1. clean (-111)-oriented monoclinic HfO₂ surface, surface Hf atom (bonded to 6 O, and to N of the adsorbate; 0.8 Å below the adsorbate-free surface's top heavy atom; one of 2 alike) beside intact adsorbed SiH2(NHtBu)2, coverage 0.76 per nm²: r2SCAN ΔSCF on r2SCAN+rVV10 geometries (remark: its lab check passed, but had no case like this; its calibration, in a metal, may not carry over; at best metastable, as a reacted form is lower; less sure for a transition metal in a compound) core-level Hf 4f7/2 binding energy (from the vacuum level of the adsorbate-free surface, calibrated to one measured line) 21.53 eV